Simulation summary

PBEsol predicts that rhombohedral KNbO3 (space group R3m) (+1% biaxial strain in the (10-10) plane) has a ΔE vs. the undeformed cell of 1.365 meV/atom and an average in-plane stress (σxx + σyy)/2 (tensile > 0) of 1.925 GPa.
BEEF-vdW gives In₂Pb₂S₃Po₂ (space group P3̄m1, trigonal) (+2.4% biaxial strain in (0001), no Poisson relaxation) a ΔE vs. the undeformed cell of 7.054 meV/atom and an average in-plane stress (σxx + σyy)/2 (tensile > 0) of 1.633 GPa.
GFN1-xTB (tight binding) gives Ga4SbAs3 (space group Cm) (+3% uniaxial strain along [001], other dimensions held) a ΔE vs. the undeformed cell of 6.473 meV/atom and a uniaxial stress (tension positive) of 2.663 GPa.
MACE-MPA-0 (machine-learned potential) predicts that NiTa₇ (space group Im3̄m, cubic) (+2.25% equibiaxial strain in (110)) has a ΔE vs. the undeformed cell of 12.44 meV/atom and an average in-plane stress (σxx + σyy)/2 (tensile > 0) of 4.937 GPa.
r2SCAN+rVV10 gives C₆Br₄O₆Ru₂ (space group C2/m, monoclinic) (shear strain of +3.6% between the [100] and [010] directions) a ΔE vs. the undeformed cell of 0.420 meV/atom and a shear stress σs of 0.199 GPa.
MACE-MPA-0 (machine-learned potential) predicts that HfZr3Ni2Ge2Si2 (space group Cm) (-4.5% biaxial strain in the (010) plane, other dimensions held) has a ΔE vs. the undeformed cell of 80.91 meV/atom and an average in-plane stress (σxx + σyy)/2 (tensile > 0) of -19.60 GPa.
PET-OMat-S (machine-learned potential) predicts that L10 FePt (-0.8% equibiaxial strain in (001)) (remark: not the ground state) has a ΔE vs. the undeformed cell of 2.405 meV/atom and an average in-plane stress (σxx + σyy)/2 (tensile > 0) of -3.841 GPa.
PBEsol gives SiO2 (space group I41/amd) (+1% uniaxial strain along [100]) a ΔE vs. the undeformed cell of 0.712 meV/atom and a uniaxial stress (tension positive) of 1.140 GPa.
PET-OMat-S+D3(BJ) (machine-learned potential) gives Bi₅SbS₄Te₅ (space group P3m1, trigonal) (+2% equibiaxial strain in (0001)) a ΔE vs. the undeformed cell of 5.126 meV/atom and an average in-plane stress (σxx + σyy)/2 (tensile > 0) of 1.346 GPa.
r²SCAN predicts that Pb4SnSTe4 (space group I4/mmm) (-1.6% uniaxial strain along [001]) has a ΔE vs. the undeformed cell of 3.266 meV/atom and a uniaxial stress (tension positive) of -2.022 GPa.
PET-MAD-S 1.6 (machine-learned potential) predicts that rhombohedral cadmium metastannate (-1.2% [11̄00] uniaxial strain) has a ΔE vs. the undeformed cell of 1.019 meV/atom and a uniaxial stress (tension positive) of -2.103 GPa.
r2SCAN+D3(BJ) predicts that C₁₂H₁₆Cl₂AuN₄O₂ (space group P1̄, triclinic) (+0.8% equibiaxial strain in (001)) has a ΔE vs. the undeformed cell of 0.073 meV/atom and an average in-plane stress (σxx + σyy)/2 (tensile > 0) of 0.147 GPa.
PET-OMat-S (machine-learned potential) gives GaFe₆Ge (space group P6̄m2, hexagonal) (-3% equibiaxial strain in (0001)) a ΔE vs. the undeformed cell of 23.57 meV/atom and an average in-plane stress (σxx + σyy)/2 (tensile > 0) of -10.16 GPa.
r²SCAN predicts that ZnHg₂CdTe₄ (space group I4̄, tetragonal) (+1.6% biaxial strain in (001), no Poisson relaxation) has a ΔE vs. the undeformed cell of 4.457 meV/atom and an average in-plane stress (σxx + σyy)/2 (tensile > 0) of 1.357 GPa.
EAM (force field) predicts that Ag₃Cu₃Ti₂ (space group Pmm2, orthorhombic) (-1.2% equibiaxial strain in (001)) has a ΔE vs. the undeformed cell of 2.172 meV/atom and an average in-plane stress (σxx + σyy)/2 (tensile > 0) of -1.873 GPa.
rVV10 predicts that Al₄Co₃ (space group I4/mmm, tetragonal) (-0.75% equibiaxial strain in (001)) has a ΔE vs. the undeformed cell of 0.799 meV/atom and an average in-plane stress (σxx + σyy)/2 (tensile > 0) of -1.395 GPa.
MACE-MPA-0 (machine-learned potential) predicts that AlCu₅Co₂ (space group R3̄m, rhombohedral) (-0.75% [0001] uniaxial strain) has a ΔE vs. the undeformed cell of 0.438 meV/atom and a uniaxial stress (tension positive) of -1.551 GPa.
MACE-MPA-0 (machine-learned potential) gives W₅Nb₂ (space group R3̄m, rhombohedral) (-2% equibiaxial strain in (112̄0)) a ΔE vs. the undeformed cell of 21.17 meV/atom and an average in-plane stress (σxx + σyy)/2 (tensile > 0) of -10.60 GPa.
r²SCAN gives gallium niobate (space group C2/m, monoclinic) (+1.5% equibiaxial strain in (001)) a ΔE vs. the undeformed cell of 5.912 meV/atom and an average in-plane stress (σxx + σyy)/2 (tensile > 0) of 5.154 GPa.
EAM (force field) gives PbW₃ (space group Pm3̄n, cubic) (+1.5% biaxial strain in (111), no Poisson relaxation) a ΔE vs. the undeformed cell of 19.43 meV/atom and an average in-plane stress (σxx + σyy)/2 (tensile > 0) of 10.52 GPa.
PET-OMat-S (machine-learned potential) gives lithium disulfide (space group P6₃/mmc, hexagonal) (+1.5% equibiaxial strain in (0001)) a ΔE vs. the undeformed cell of 2.012 meV/atom and an average in-plane stress (σxx + σyy)/2 (tensile > 0) of 1.231 GPa.
EAM (force field) gives Al₅Ag₄Ni (space group P3m1, trigonal) (-3% biaxial strain in (0001), no Poisson relaxation) (remark: doubtful: it relaxed to a cell whose proportions differ from the given one's by over 8%) a ΔE vs. the undeformed cell of 24.88 meV/atom and an average in-plane stress (σxx + σyy)/2 (tensile > 0) of -8.700 GPa.
r²SCAN gives Pb₈S₅SeTe₂ (space group P2/m, monoclinic) (+4.5% [001] uniaxial strain, lateral dimensions fixed) a ΔE vs. the undeformed cell of 13.54 meV/atom and a uniaxial stress (tension positive) of 3.305 GPa.
SevenNet-0 (machine-learned potential) gives CaV2O6 (space group C2/m) (-1.2% biaxial strain in the (001) plane) (remark: doubtful: it relaxed to a cell whose proportions differ from the given one's by over 8%) a ΔE vs. the undeformed cell of 0.896 meV/atom and an average in-plane stress (σxx + σyy)/2 (tensile > 0) of -0.738 GPa.